[DFT-r2SCAN] amorphous InGaZnO4 of low density (5.24 g/cm³), O atom (bonded to 1 Ga and 2 Zn; 3.37 Å from the defect) at an O vacancy (charge 0; the missing O was bonded to 2 In and 2 Zn; nearest metals In at 2.1 Å, In at 2.1 Å, Zn at 2.5 Å, Zn at 2.6 Å and Ga at 3.7 Å) (remark: not checked against measurements; a learned potential made the glass; includes a lasting rearrangement of the glass; with the core hole its sign may differ): O 1s binding energy shift in the initial-state approximation, relative to the O mean in the pristine film = 0.02 eV, O 1s binding energy shift without final-state effects, relative to the same atom in the absence of the defect = -0.17 eV